Calculated properties

compound & symmetry & theory & remark & linear thermal expansion coefficient parallel to the c axis at 300 K [×10⁻⁶ K⁻¹] \\
\hline
Ba2CaWO6 & I4/m & r2SCAN meta-GGA & doubtful: two programs disagree under PBEsol & -1.734 \\